Simulation summary

[DFT (r2SCAN)] Mn₂FePt₂CoAl₂ [P4̄m2, No. 115] (remark: doubtful: the run may have ended in a false, metastable or unconverged electronic or spin state): electronic density of states near the Fermi level (within about 0.2 eV) = 0.649 states/eV per atom, spin polarization near the Fermi level = -44.10 %, largest atomic spin magnetic moment = 3.664 Bohr magnetons
[r²SCAN+D3(BJ)] ZrSeTe [P1, No. 1]: crystal density = 5.795 g/cm3, average distance from each atom to its closest neighbor = 2.751 Å, a-axis lattice constant = 7.555 Å, cell parameter along the b axis = 7.656 Å, lattice constant c = 7.761 Å
[AM05] CrFe₂ZnN [P4/mmm, No. 123]: net spin moment = 0.7 Bohr magnetons per atom
[DFT (r2SCAN)] TiPdNi₄ [F4̄3m, No. 216], ε = +2.4% along [001], all other strain components zero: electronic density of states near the Fermi level (within about 0.2 eV) = 0.987 states/eV per atom, elastic strain energy = 6.414 meV per atom, uniaxial stress σ (positive in tension) = 7.394 GPa